Simulation summary

| Formula | Method | Remark | Energy of the surface-bond-breaking configuration relative to the lowest-energy intact configuration [eV] |
|---|---|---|---|
| Al6 cluster on H-terminated Si(111) (one H per top Si atom) | r2SCAN+rVV10 | this method missed its lab check; reactions weren't searched for, so a lower one may exist | -2.98 |
| Al_4/RuO2(110) (clean surface) | GGA-PBEsol | the slab's magnetism may be an artefact; the same calculation in r2SCAN+rVV10 missed its lab check; reactions weren't searched for, so a lower one may exist | -2.96 |
| a 6-atom Ni cluster on α-cristobalite SiO2(101) with 2.4 OSiMe3 and 2.4 OH per nm² | r2SCAN+rVV10 | this method missed its lab check; reactions weren't searched for, so a lower one may exist | -1.95 |
| Ru_2/θ-TaN(0001):NH (1 ML, on the next N sites) | GGA-PBEsol | an idealized termination; the same calculation in r2SCAN+rVV10 missed its lab check; reactions weren't searched for, so a lower one may exist | -2.48 |
| Pd 6-atom cluster supported on TiN(111) with a complete F layer occupying the next layer of N sites | r2SCAN+rVV10 | an idealized termination; this method missed its lab check; reactions weren't searched for, so a lower one may exist | -0.21 |
| Al_2 on clean rutile TiO2(110) | r2SCAN+rVV10 | depends on the slab's thickness; this method missed its lab check; reactions weren't searched for, so a lower one may exist | 0.97 |
| Mn3 adsorbed on clean wurtzite ZnO(10-10) | r2SCAN+rVV10 | this method missed its lab check; reactions weren't searched for, so a lower one may exist | -0.40 |
| cluster of 6 Ru atoms on a MoTe2 monolayer | r2SCAN+rVV10 | this method missed its lab check; reactions weren't searched for, so a lower one may exist | -10.82 |